Computed values

With r2SCAN, we obtain for La2MgAlO6 in R-3 a C$_{abs}$/V of a small sphere in water (400–700 nm) of 2.8 μm²/μm³ and a C$_{abs}$/V of a small sphere in water (700–1350 nm) of 22 μm²/μm³.
Calculations on antiperovskite MgCo$_3$C with r2SCAN yield a 450 nm reflectance of 54 %, a 550 nm reflectance of 52 %, a 633 nm reflectance of 57 % and a 650 nm reflectance of 57 %.